Calculated properties

Y3Pt9GaB2 in P-3m1 by r2SCAN => ε_2^inter(3 eV) 13, ε_2^inter(5 eV) 7.8
Pt₂Zn₃In₂ in P6₃/mmc, hexagonal by r2SCAN => ε_2^inter(3 eV) 9.5, ε_2^inter(5 eV) 5.2
BaRh12Si6 in R-3m by r2SCAN => ε_2^inter(0.5 eV) 76, ε_2^inter(0.75 eV) 48, ε_2^inter(1 eV) 30, ε_2^inter(1.25 eV) 25, ε_2^inter(1.5 eV) 19, ε_2^inter(2 eV) 18
Ba₂TaNb₄O₉ in P4/mmm, tetragonal by r2SCAN => ε_2^inter(0.5 eV) 0.96, ε_2^inter(0.75 eV) 2.8, ε_2^inter(1 eV) 6.0, ε_2^inter(1.25 eV) 13, ε_2^inter(1.5 eV) 13, ε_2^inter(2 eV) 8.2
D023 MgAg3 in I4/mmm by r2SCAN => ε_2^inter(0.5 eV) 131, ε_2^inter(0.75 eV) 56, ε_2^inter(1 eV) 17, ε_2^inter(1.25 eV) 7.1, ε_2^inter(1.5 eV) 3.6, ε_2^inter(2 eV) 1.3
Sc₂Hf₂Zr₃ in C2/m, monoclinic by r2SCAN => ε_2^inter(3 eV) 15, ε_2^inter(5 eV) 6.7
Pd5Cu4Au in P4/mmm by r2SCAN => ε_2^inter(3 eV) 10, ε_2^inter(5 eV) 5.5
ordered Zr₀.₅Ti₁.₅Rh in P4mm, tetragonal by r2SCAN => ε_2^inter(3 eV) 15, ε_2^inter(5 eV) 9.8